Calculated properties

Q: What does py-sc-fermi, on r2SCAN's energies with HSE06's band edges give for Zn₂Al₂S₅ (space group P2₁, monoclinic) (remark: or more)?
A: The Fermi level position above the valence band edge at 700 K is 1.67 eV.

Q: What does py-sc-fermi, on r2SCAN's energies with HSE06's band edges give for MgHgSe2 (space group Pmn21)?
A: The Fermi level position above the valence band edge at 700 K is 0.62 eV and the base-10 logarithm of the hole carrier concentration per cubic centimeter at 700 K is 15.7.

Task: estimate the py-sc-fermi, on r2SCAN's energies with HSE06's band edges result for wolframite-type MgWO₄.
Answer: Fermi level position above the valence band edge at 700 K 1.94 eV and base-10 logarithm of the hole carrier concentration per cubic centimeter at 700 K 7.3

Task: estimate the py-sc-fermi, on r2SCAN's energies with HSE06's band edges result for MgZnS2 (space group P-4m2).
Answer: Fermi level position above the valence band edge at 700 K 1.42 eV and base-10 logarithm of the hole carrier concentration per cubic centimeter at 700 K 10.5

Q: What does py-sc-fermi, on r2SCAN's energies with HSE06's band edges give for BaMgO₂ (space group P3₁21, trigonal) (remark: for the dopant alone)?
A: The Fermi level position above the valence band edge at 700 K is 2.08 eV and the base-10 logarithm of the hole carrier concentration per cubic centimeter at 700 K is 6.7.